compound  case  functional  remark  mean bond length of oxygen with 2 cation neighbours on the face of lower vacuum level E_vac [angstrom]  Bader charge averaged over O sites bound to 2 cations on the face of lower vacuum level [e]  mean bond length of oxygen with 3 cation neighbours on the face of lower vacuum level E_vac [angstrom]  Bader charge averaged over O sites bound to 3 cations on the face of lower vacuum level [e]
nonpolar o-phase (Pbcn) Hf₀.₅Zr₀.₅O₂ (010) film with 2 layers of metal ions and vacuum on both sides  indexing cell: 4.9 × 5.7 × 5.2 Å, cation order: alternating Hf/Zr planes, adsorbates: none  r2SCAN+rVV10  not checked against measurements; it may have no barrier to the lower form; only metastable  1.99  -1.26  2.08  -1.29